## SrCaO2 (space group I41/amd), +3% uniaxial strain along [110]
DFT-PBEsol results
remark: without LO-TO splitting
top zone-centre optical mode: 357 1/cm

## Rb3Ag3Sb2 (space group R-3m)
PET-OMat-S (machine-learned potential) results
remark: without LO-TO splitting
top zone-centre optical mode: 186 1/cm

## AgAuS2 (space group No. 12), +2% uniaxial strain along [100], other dimensions held
HSE06+D3(BJ) results
remark: without LO-TO splitting
top zone-centre optical mode: 351 1/cm

## Zn3CdSe4 (space group Amm2)
DFT-r2SCAN results
remark: without LO-TO splitting
top zone-centre optical mode: 224 1/cm

## Sc2InYN4 (space group No. 65)
DFT (LDA) results
remark: without LO-TO splitting
top zone-centre optical mode: 639 1/cm

## chalcopyrite ZnGeSb2, +1.5% biaxial strain in the (001) plane
PET-OMAD-S (machine-learned potential) results
remark: without LO-TO splitting
top zone-centre optical mode: 218 1/cm

## FeRhSi2 (space group No. 123), on the lattice of FeCoSi2
DFT-HSE06 results
remark: without LO-TO splitting
top zone-centre optical mode: 440 1/cm

## Ru4NiPdAl4 (space group Amm2), -0.5% uniaxial strain along [001]
DFT-r2SCAN results
remark: without LO-TO splitting
top zone-centre optical mode: 368 1/cm

## Cd2SnSiP4 (space group No. 82), +1.2% biaxial strain in the (110) plane
DFT-PBEsol results
remark: without LO-TO splitting
top zone-centre optical mode: 446 1/cm

## PbCoCu2O4 (space group P4/mmm)
DFT-PBEsol results
remark: without LO-TO splitting
top zone-centre optical mode: 563 1/cm

## AlBN2 (space group Cm), -1.5% biaxial strain in the (001) plane
r2SCAN+rVV10 results
remark: without LO-TO splitting
top zone-centre optical mode: 1153 1/cm

## SrRuTeO6 (space group No. 149), -0.8% uniaxial strain along [0001]
DFT-HSE06 results
remark: without LO-TO splitting
top zone-centre optical mode: 696 1/cm

## NiGaAl (space group F-43m)
DFT-r2SCAN results
remark: without LO-TO splitting
top zone-centre optical mode: 289 1/cm

## TiNi2 (space group No. 63), +1% uniaxial strain along [010]
SevenNet-0 (machine-learned potential) results
remark: without LO-TO splitting
top zone-centre optical mode: 276 1/cm

## MgYSn2 (space group No. 123)
HISS results
remark: without LO-TO splitting
top zone-centre optical mode: 212 1/cm

## Mg2La2Pd (space group No. 139), +3% biaxial strain in the (001) plane, other dimensions held
DFT-HSE06 results
remark: without LO-TO splitting
top zone-centre optical mode: 198 1/cm